crystal	symmetry	theory	result
monoclinic MgSi	P2₁/m, no. 11	r2SCAN	absorptive part of the interband relative permittivity at 0.5 eV 2.6; absorptive part of the interband relative permittivity at 0.75 eV 3.8; absorptive part of the interband relative permittivity at 1 eV 7.6; absorptive part of the interband relative permittivity at 1.25 eV 12; absorptive part of the interband relative permittivity at 1.5 eV 16; absorptive part of the interband relative permittivity at 2 eV 18
NdPt	Cmcm	r2SCAN	absorptive part of the interband relative permittivity at 3 eV 14; absorptive part of the interband relative permittivity at 5 eV 7.8